Simulation summary

[HSE06 ΔSCF on r²SCAN+rVV10 geometries] a-Al2O3 with OH coverage of 7.2 nm⁻², surface Al atom (bonded to 4 O, and to Br of the adsorbate; 1.4 Å below the adsorbate-free surface's top heavy atom) beside reacted SiBr4 (split into Br3HOSi (with OH from the slab, with no bond to the surface) and Br (on Al)), at a coverage of 0.90/nm² (remark: its lab check passed, but had no case like this; one small patch, and a learned potential made the glass; the surface is metastable, as it has a lower form; its calibration, in a metal, may not carry over; other products may be lower): Al 2p3/2 binding energy (referenced to the vacuum level of the adsorbate-free surface, calibrated to one measured line) = 79.70 eV
[r²SCAN ΔSCF on r²SCAN+rVV10 geometries] bare β-Si3N4 (0001) surface, Al atom (bonded to 2 C and Cl, and to N of the surface) of intact adsorbed AlMe2Cl, at a coverage of 0.67/nm² (remark: its lab check passed, but had no case like this; the surface is metastable, as it has a lower form; its calibration, in a metal, may not carry over; at best metastable, as a reacted form is lower): Al 2p3/2 binding energy (referenced to the vacuum level of the adsorbate-free surface, calibrated to one measured line) = 81.04 eV
[PBEsol ΔSCF on r²SCAN+rVV10 geometries] bare Al(111) slab, surface Al atom (bonded to 9 Al, and to W of the adsorbate; level with the adsorbate-free surface's top heavy atom; Al-Al 2.78 to 2.86 Å, Al-adsorbate W 3.11 Å) beside reacted WF6 (split into F5W (on Al) and F (on Al)), at a coverage of 0.91/nm² (remark: its lab check passed, but had no case like this; other products may be lower): Al 2p3/2 core-electron binding energy (CEBE) from E_F on a scale anchored to one measured line = 72.59 eV, Al 2p3/2 CLS relative to the substrate component = -0.05 eV
[r²SCAN ΔSCF on r²SCAN+rVV10 geometries] bare RuAl(110), surface Al atom (bonded to 6 Ru and 4 Al, and to I of the adsorbate; 0.1 Å below the adsorbate-free surface's top heavy atom; one of 2 alike) beside intact adsorbed SiI4, coverage 1.00 per nm² (remark: its lab check passed, but had no case like this; its calibration, in a metal, may not carry over; at best metastable, as a reacted form is lower): Al 2p3/2 core-electron binding energy (CEBE) from E_F on a scale anchored to one measured line = 71.93 eV